DFT results

formula  case  method  quadrupole coupling eQVzz/h of ²⁷Al [MHz]  net spin on the atom (in its Voronoi cell) [electrons]
AlN  Cr dopant on an Al site (CrAl), charge -2, spin 5/2, about C3v symmetry, nucleus: Al with 4 N at 1.82 to 1.92 Å, 3.0 Å from the atom with the most spin, mean of 3 alike  DD-PBE0 on HSE06 geometries  -6.62  0.027